elementary step CH2CHCH2* + * → CH2CHCH* + H* on Rh(211) | optB88-vdW//rev-vdW-DF2 (remark: the same calculation in rev-vdW-DF2 missed its lab check) | activation barrier from the adsorbed reactant: 0.76 eV
tetragonal ZrO2 (P42/nmc) whose cation sites are 3.12% La and 3.12% Al and whose O sites are 1.56% vacant for charge compensation, stress-free, Zr30LaAlO63 SQS supercell, one configuration | r2SCAN+rVV10 | density: 6.013 g/cm³ | effective polar phonon frequency: 219 cm-1
tellurium-I, As_{i}, using elemental reference phases for the atomic chemical potentials | r2SCAN+rVV10 with HSE06 band edges (remark: an unsure finite-size correction; a lower state may be missing; not checked against measurements) | formation energy with Fermi level in mid gap: 1.89 eV | most stable charge with Fermi level in mid gap: 1 e
amorphous In-Ga-Zn oxide (In:Ga:Zn = 3:1:2), O atom (neighbours Zn at 2.04 Å (which has 5 O), In at 2.06 Å (4 O), In at 2.09 Å (6 O); 2.65 Å from the defect) at an O vacancy (charge +1; the missing O was bonded to 1 In, 1 Ga and 2 Zn; nearest metals Ga at 1.8 Å, In at 2.0 Å, Zn at 2.6 Å, Zn at 2.8 Å and Zn at 2.9 Å) | r2SCAN meta-GGA (remark: a learned potential made the glass; the structure isn't a minimum in HSE06; this form is never the stable one in HSE06) | net s spin on the atom (in its PAW sphere): 0.008 electrons | net p spin on the atom (in its PAW sphere): 0.109 electrons
cyclo[C(C(CH)(CH2))CCHC(CH3)CHCH](ads) + O(ads) → cyclo[C(C(CH)(CH2))CCHC(CH2)CHCH](ads) + OH(ads) on Ru(10-15) | optB88-vdW//rev-vdW-DF2 (remark: the same calculation in rev-vdW-DF2 missed its lab check) | activation barrier from the separately adsorbed reactants: 1.73 eV
amorphous Al2O3 with 7.2 OH per nm², reaction O-H* + ZnEt2 → O-ZnEt* + C2H6 (ZnEt2 = diethylzinc), 1.11 nm² cell | HSE06-D3(BJ)//r2SCAN+rVV10 (remark: r2SCAN+rVV10 missed its lab check on barriers; one patch of a glass that a learned potential made; the slab has a lower form) | activation barrier (from the adsorbed state): 0.51 eV | transition-state energy (relative to the separated reactants): -0.64 eV
Ti-substituted ZrO2 (monoclinic, P21/c) with a Ti cation fraction of 25%, stress-free, Zr24Ti8O64 SQS supercell, one configuration | DFT-LDA (remark: not checked against measurements) | shortest edge of the pseudocubic cell: 5.000 Å | middle edge of the pseudocubic cell: 5.102 Å | longest edge of the pseudocubic cell: 5.189 Å
reaction MoCp(CO)2(NO)* → Mo(cyclo[CCHCHCHCH])(CO)2(NO)* + H* on Mo(321) | RPBE//rev-vdW-DF2 (remark: this method puts whole depositions too far uphill) | reaction energy (each species adsorbed separately): -0.39 eV